Calculated properties

We ran DFT-r2SCAN on O-site N in amorphous In-Ga mixed oxide ([In]:[Ga] = 1:1) (mean over sites) (remark: a learned potential made the glass; not checked against measurements, and a related check on crystals missed; a single hole may be bound too weakly) and found that its (+/0) level's depth below the conduction band minimum is 0.58 eV, its (0/-) level's depth below the conduction band minimum is 0.59 eV, its (+/0) level relative to the valence band maximum is 1.03 eV and its (0/-) level relative to the valence band maximum is 1.02 eV.
We ran r2SCAN on HSE06 geometries on the vacancy–vacancy complex (VO–VO) in α-Al2O3 (R-3c, no. 167) (charge +1, spin 1/2, about Ci symmetry, nucleus: O with 4 Al at 1.87 to 1.96 Å, 3.22 Å from the atom with the most spin, mean of 2 alike) and found that its oxygen-17 quadrupole coupling constant (QCC) is 2.81 MHz and its Voronoi spin population of the atom is 0.024 electrons.
When the I2 stacking fault on (0001) in a random wurtzite Ga0.25In0.75N alloy (without segregation) is calculated with PBEsol on r2SCAN geometries (remark: the same calculation in r2SCAN missed its lab check), the SFE is 65.0 mJ/m².
We ran DFT-r2SCAN on an O atom (bonded to 2 In and 2 Zn; 2.83 Å from the defect) at an O vacancy holding one H (charge -1; as H on metal; the missing O was bonded to 1 In and 3 Zn; nearest metals Zn at 1.7 Å, In at 2.0 Å, Zn at 2.3 Å, Zn at 3.1 Å and Zn at 3.2 Å) in amorphous InGaZnO4 with a low mass density of 4.75 g cm⁻³ (remark: not checked against measurements; a learned potential made the glass; it may ionize in a larger cell; metals trap two of the electrons, and in HSE06 such forms are almost never as stable as charge +1; without the cell's charged background, about 0.2 eV higher per unit of positive charge; with the core hole its sign may differ) and found that its initial-state ΔBE(O 1s) vs. the O mean in the defect-free film is 0.26 eV and its defect-induced initial-state shift in the O 1s binding energy of the same atom is 0.42 eV.
We ran ωB97X-D3(BJ) on gaseous AlCl3(OH2)⁺ (doublet, cation of: aquatrichloroaluminium) and found that its widest Cl–Al–O angle is 107 deg.
When the Rh–Tl pair (neutral atoms, isolated) (lowest electronic state found, relative to the separate atoms) is calculated with scalar-relativistic ωB97M-V (remark: not checked against measurements), the interaction energy at a separation of 0.9 Å is 468.9 eV and the interaction energy at a separation of 1 Å is 297.1 eV.
We ran r2SCAN+rVV10//rev-vdW-DF2 on the reaction Ti(cyclo[CCHCHCHCH])(Cp)* → Ti(Cp)* + cyclo[CCHCHCHCH]* on Si-terminated TiSi(210) (axes b < c < a) (remark: this method puts whole depositions too far uphill) and found that its reaction energy with each species adsorbed separately is 0.04 eV.
When aqueous [Co(H3SiO4)(H2O)5]²⁺ (octahedral, singlet, ligand bound by 1 O, protonated at O ×3; ligand, in any protonation state: silicate) is calculated with ωB97M-V/SMD//B3LYP-D4 with 12 explicit outer waters, the net IAO charge on the outer-sphere waters is 0.83 e.